Compound  Symmetry  Method  Remark  B/G  Speed of sound (longitudinal) [km/s]  vt [km/s]  Average acoustic velocity [km/s]  Debye temperature θD [K]  Amorphous limit of the lattice thermal conductivity [W/m·K]
Ni2HoGe2  I4/mmm  r2SCAN  metallic, and in good metals electrons carry most of the heat  2.45  4.76  2.45  2.74  326  0.86
Al12CaSi4O27  P-3  r2SCAN  -  1.59  10.3  6.05  6.70  965  2.9
In9Pd2Ba3  Immm  r2SCAN  metallic, and in good metals electrons carry most of the heat  1.63  3.30  1.92  2.13  209  0.43
Al4ZnAu3La2  P-4m2  r2SCAN  metallic, and in good metals electrons carry most of the heat  2.19  4.34  2.31  2.58  281  0.66